Simulation summary

When Sc2In (P63/mmc) is calculated with DFT (LDA), the mean density of states in a window of roughly ±0.2 eV centred on EF is 1.524 states/eV per atom.
When CoGa5Lu (P4/mmm) (-2% uniaxial strain along [001]) is calculated with DFT-r2SCAN, the mean density of states in a window of roughly ±0.2 eV centred on EF is 0.257 states/eV per atom, the strain energy Es is 3.407 meV/atom and the tension-positive uniaxial stress is -3.338 GPa.
We ran BLYP on Ge2SrZn2 (I4/mmm) (at 0.5 GPa) and found that its mean density of states in a window of roughly ±0.2 eV centred on EF is 0.252 states/eV per atom.
When LuNbO2Se2 (P-4m2) (at 4 GPa) is calculated with DFT-PBE (remark: doubtful), the mean density of states in a window of roughly ±0.2 eV centred on EF is 0.257 states/eV per atom.